compound	system	method	remark	minimum Si–O bond length [Å]	Si-O bond length (max) [Å]	length of the Si-O bond to the adsorbed species [Å]
dried amorphous SiO2, with strained, exposed Si and 1.4 free OH per nm²	surface Si atom (bonded to 4 O, and to O of the adsorbate; 1.0 Å below the adsorbate-free surface's top heavy atom) beside intact adsorbed AlMe2(OiPr), coverage 0.69 per nm²	r²SCAN+rVV10	one small patch, and a learned potential made the glass; the surface is metastable, as it has a lower form; at best metastable, as a reacted form is lower	1.68	1.79	1.76